DFT results

* CdSe (cadmium(II) selenide) (space group P6_3mc), wurtzite structure, in tension along [0001], other stresses relaxed: r²SCAN interatomic distance of the most elongated Cd-Se neighbor pair at 20% strain in tension 3.222 Å